{"formula": "β-Ga2O3", "case": "nearest-neighbor Li_Ga–Si_Ga pair, charge +1, spin 1, on the Ga site with 4 O at a mean 1.84 Å and the Ga site with 4 O at a mean 1.84 Å, about C1 symmetry, nucleus: Ga with 6 O at 1.93 to 2.07 Å, 2.03 Å from the atom with the most spin", "xc": "DD-PBE0 on HSE06 geometries", "C_Q(⁶⁹Ga) [MHz]": 13.8, "site spin magnetisation (Voronoi-cell integration) [electrons]": -0.007}
{"formula": "GaN", "case": "nearest-neighbor In_Ga–Mn_Ga pair, charge 0, spin 2, about Cs symmetry, nucleus: Ga with 4 N at 1.93 to 1.96 Å, 3.23 Å from the atom with the most spin, mean of 2 alike", "xc": "r²SCAN on HSE06 geometries", "C_Q(⁶⁹Ga) [MHz]": -6.60, "site spin magnetisation (Voronoi-cell integration) [electrons]": 0.013}